Computed values

| Compound | Space group | Theory | Result | experiment |
|---|---|---|---|---|
| LiNd3SiSe4S3 | P63 | r2SCAN | ε_∞ 7.06 | - |
| Mo3SiP2 | P-62m, hexagonal | r2SCAN | phonon-limited resistivity along the most conductive direction at 300 K 13.33 micro-ohm cm; ratio of the resistivity along the least conductive direction to that along the most conductive 1.97; ρ_ph(77 K) from Ziman's formula with r2SCAN 1.89 micro-ohm cm; phonon-limited temperature coefficient of resistivity α (r2SCAN, 300 K) 0.41 % per K; Drude mean free time of electrons at 300 K from the r2SCAN functional 12.1 fs; unscreened plasma frequency ω_p from the r²SCAN functional 4.51 eV | - |
| (NO2)PF6 | Cmmm | BSE on r2SCAN | linear dichroism in N K-edge XAS 23.033 Mb; E_CBM − E_peak for the first N K-edge XANES peak (BSE) 9.5 eV | - |
| CaCN3H3 | P-6, hexagonal | r2SCAN+rVV10 | net magnetization 0.00 μB per atom | - |
| HgAlS2 | Pbam, orthorhombic | r2SCAN | ε_∞ 6.15 | - |
| NaBiTi2O6 | Pmm2, orthorhombic | r2SCAN | density 5.66 g/cc; energy above the convex hull of competing phases 1 meV/atom; atomisation energy per atom 5.63 eV/atom | Na0.5Bi0.5TiO3 (alloy, rhombohedral perovskite, R3c): density 6.01 g/cm³ (ceramic, X-ray density, powder XRD Rietveld) |
| CaFe2O4-type BaHo2O4 | - | r2SCAN, quasi-harmonic to first order | average linear CTE at 300 K (r2SCAN) 9.3 ×10⁻⁶ K⁻¹; r²SCAN mean coefficient of linear thermal expansion (CLTE) between 300 and 1000 K 10.2 ×10⁻⁶ K⁻¹; average Grüneisen parameter at 300 K (r2SCAN) 1.54; α_V B_T (300 K, r²SCAN) 3.54 MPa/K | - |
| ilmenite AgSbO3 | - | r2SCAN+rVV10 | formation energy per atom -1.17 eV/atom | - |
| Ba2Ir | Fm-3m, cubic | r2SCAN+rVV10 | atomic volume 33.6 Å³ per atom | - |
| HfRu3C | Pm-3m, cubic | r2SCAN | resistivity ρ at 300 K 12.4 micro-ohm cm | - |
| BaCo2In6Ga3 | P6/mmm, hexagonal | r2SCAN | calculated VBM–CBM gap 0.00 eV | - |
| Al3BC3 | P6_3/mmc, hexagonal | r2SCAN+rVV10 | net magnetization 0.00 μB per atom | - |
| SbOCl | P21/c | r2SCAN | density 4.17 g/cc; energy above the convex hull of competing phases -16 meV/atom; atomisation energy per atom 3.52 eV/atom | density 4.31 g/cm³ |
| LiBF4 | I4_1/amd, tetragonal | r2SCAN+rVV10 | net magnetization 0.00 μB per atom | - |
| IrGeP | P2_13, cubic | r2SCAN | atomic volume 16.8 Å³ per atom | - |
| HfZrCu | Ima2, orthorhombic | r2SCAN with the coupling to phonons | r2SCAN Sommerfeld coefficient 21.56 mJ/(mol K²) | - |
| TcP | Pnma, orthorhombic | r2SCAN | density 7.91 g/cc; energy above the convex hull of competing phases -49 meV/atom; atomisation energy per atom 5.46 eV/atom; total density of states (TDOS) at E_F 0.69 per eV per atom | - |
| TiGeSi | Cmcm, orthorhombic | r2SCAN | density 5.43 g/cc; atomisation energy per atom 4.89 eV/atom; total density of states (TDOS) at E_F 0.228 per eV per atom | - |
| BaHgO2 | R-3m, rhombohedral | r2SCAN+rVV10 with independent particles and HSE06's gap, at 589 nm | double refraction at 589 nm (if that is longer than the direct-gap wavelength) 0.324; refractive index n at 589 nm (below the direct band gap) 1.95 | - |
| BaPbZr2O6 | R3 | r2SCAN | density 7.01 g/cc; energy above the convex hull of competing phases 23 meV/atom; atomisation energy per atom 6.48 eV/atom | - |
| β-SnS | - | r2SCAN+rVV10, averaged at 300 K | ⟨m_h*⟩ 0.13 m_0 | SnS (orthorhombic, Pnma): hole mass 0.95 m_e (density-of-states) |
| CsI2F3 | Cmcm | r2SCAN+rVV10 | calculated VBM–CBM gap 2.52 eV | - |
| orthorhombic perovskite CsSrCl3 | - | r2SCAN | ε_∞ 2.52 | - |
| SnF | P6/mmm, hexagonal | vdW-DF-cx | formation energy per atom -1.52 eV/atom | - |